Within DFT (PBEsol), N2 Nb1 V1 (space group Fdd2) is found to have a density of states within about 0.4 eV of the Fermi energy of 0.219 states/eV per atom and an E − E(Imm2 ordering) of 7.219 meV per atom.

Within hybrid DFT (HSE06), Cu6 Lu1 S8 (space group Fm-3m) is found to have a density of states within about 0.4 eV of the Fermi energy of 0.288 states/eV per atom.

Al10 Co3 Ni1 Ti2 (space group Amm2) (+1.6% strain applied along the [010] axis) was studied in r2SCAN-L, where its density of states within about 0.4 eV of the Fermi energy equals 0.470 states/eV per atom.

ordered Hf0.5Zr0.5CoB3 (space group C2/m) was studied in DFT (PBEsol), where its density of states within about 0.4 eV of the Fermi energy equals 0.259 states/eV per atom.

Within hybrid DFT (HSE06), Pd2AlPb (space group P21/c) is found to have a density of states within about 0.4 eV of the Fermi energy of 0.280 states/eV per atom.

W2Se (space group C2/m) (on the lattice of Nb2Se) was studied in OFR2, where its density of states within about 0.4 eV of the Fermi energy equals 0.563 states/eV per atom.

Within MS0, VSSe (space group Cm) (no spin) is found to have a density of states within about 0.4 eV of the Fermi energy of 0.644 states/eV per atom.

Ni1 O4 V1 (space group P2/c) (-2.25% strain applied along the [010] axis) was studied in DFT (PBEsol), where its density of states within about 0.4 eV of the Fermi energy equals 0.434 states/eV per atom, its spin polarization ratio near the Fermi energy equals 32.07 %, its max. atomic spin moment m_s equals 0.576 μB, its strain energy E_s equals 3.493 meV per atom and its uniaxial stress (+ tensile, − compressive) equals -5.376 GPa.

Co10 Mn8 Ni1 Pd1 (space group I4/mmm) ((001) plane strained biaxially by +2.4%) was studied in DFT (r2SCAN), where its density of states within about 0.4 eV of the Fermi energy equals 0.896 states/eV per atom, its spin polarization ratio near the Fermi energy equals 18.67 % and its max. atomic spin moment m_s equals 3.026 μB.

Within WC, Mn1 Zn6 (space group Cmmm) is found to have a density of states within about 0.4 eV of the Fermi energy of 0.485 states/eV per atom, a spin polarization ratio near the Fermi energy of -31.99 % and a max. atomic spin moment m_s of 2.659 μB.

Within DFT (r2SCAN), CuSn2Sb3 (space group Cc) is found to have a density of states within about 0.4 eV of the Fermi energy of 0.122 states/eV per atom.

Co5 Ni1 O8 (space group F-43m) was studied in DFT (PBEsol) (remark: doubtful: the cell isn't fully relaxed), where its density of states within about 0.4 eV of the Fermi energy equals 0.610 states/eV per atom, its spin polarization ratio near the Fermi energy equals -49.67 % and its max. atomic spin moment m_s equals 2.287 μB.